First-principles data

Within PBEsol, an isolated Pt adatom on Hf(0001) is found to have a nearest Hf neighbor distance at the minimum-energy binding site of 2.57 Å, a height h at the preferred adsorption site, above the top atom of the clean surface of 1.84 Å, an absolute Hirshfeld spin moment of the adatom at its most stable site of 0.00 μB and an energy of the hcp hollow relative to the fcc hollow of 0.328 eV.